DFT results

| compound | space group | system | functional | remark | result |
|---|---|---|---|---|---|
| Li2BeSn | F-43m | - | r²SCAN | without LO-TO splitting | highest zone-center phonon 386 cm⁻¹ |
| C4Br2F6Te | C2/c | - | r2SCAN+D4 | - | hole mass (harmonic mean over directions) 2.424 m_e |
| Na2MgGeS4 | I-42m | - | BLYP+D3 | - | volume 21.8 Å³ per atom |
| CoPd | R-3m | at 3 GPa | GGA-PBEsol | - | volume 12.6 Å³ per atom |